First-principles data

TiN (Fm-3m, cubic), random substitution of nitrogen by fluorine, N-site fraction 6%, overall site fraction 2.9/100 / DFT-PBEsol / shortest distance from F to the nearest F: 2.75 Å / shortest distance from F to the nearest N: 2.87 Å / shortest distance from F to the nearest Ti: 2.13 Å / shortest distance from N to the nearest N: 2.89 Å / shortest distance from N to the nearest Ti: 1.92 Å / shortest distance from Ti to the nearest Ti: 2.74 Å